Calculated properties

Crystal & Functional & Remark & Energy of adsorption from the free atom (negative for stable adsorption) [eV] \\
\hline
one adsorbed Hf atom on an Cu(111) substrate & DFT-PBEsol & the same calculation in r2SCAN+rVV10 missed its lab check on metal adatoms & -4.750 \\
a single Os adatom on graphene & r2SCAN+rVV10 & this method missed its lab check on metal adatoms & -0.882 \\
single W adatom on Pt-substituted Ru(0001) (Pt in 1/4 of the top layer) & DFT-PBEsol & the same calculation in r2SCAN+rVV10 missed its lab check on metal adatoms; the added element's arrangement is assumed & -7.552 \\
a single O adatom on Al(100) & RPBE & not checked against measurements; the adatom is metastable, as it's lower once it enters or rearranges the surface; the adatom is partly embedded, or the surface buckles under it & -6.455 \\
single C adatom on monolayer WS2 & r2SCAN+rVV10 & not checked against measurements & -1.749 \\
a single Cr adatom on Pd(111) & RPBE & the same calculation in r2SCAN+rVV10 missed its lab check on metal adatoms; the slab's magnetism may be an artefact & -2.633 \\
a single In adatom on monolayer 1T-HfS2 & HSE06+D3(BJ)//r2SCAN+rVV10 & the same calculation in r2SCAN+rVV10 missed its lab check on metal adatoms; D3's coefficients switch near this geometry; the program warned about an electronic state; may depend on the cell and k-mesh & -2.281 \\
isolated Mo adatom on clean β-Si3N4(0001) & r2SCAN+rVV10 & this method missed its lab check on metal adatoms; the surface is metastable, as it has a lower form & -5.211 \\
a single O adatom on Au(111) & DFT-PBEsol & not checked against measurements & -3.649 \\
single Co adatom on Pd-substituted Mo(110) (Pd in 1/4 of the top layer) & DFT-PBEsol & the same calculation in r2SCAN+rVV10 missed its lab check on metal adatoms; functionals disagree on its spin; the added element's arrangement is assumed & -5.121 \\
a single Os adatom on Fe(100) & r2SCAN+rVV10 & this method missed its lab check on metal adatoms & -6.560 \\
a single Ta adatom on Pt(100) & DFT-PBEsol & the same calculation in r2SCAN+rVV10 missed its lab check on metal adatoms; the adatom is metastable, as it's lower once it enters or rearranges the surface & -10.207 \\